Simulation summary

Re on W's site in free-standing monolayer WSe2 (2H) under 2% biaxial tension was studied in rev-vdW-DF2 (remark: not checked against measurements), where its neutral-state formation energy with hcp rhenium and body-centred cubic tungsten as the reference phases equals 1.48 eV. Within r2SCAN+rVV10, the O adatom on freestanding 1L-MoS2 (2H, biaxial strain ε = +2%) (remark: not checked against measurements) is found to have an E^f[D^0] with O2(g) as the reservoir of -0.61 eV.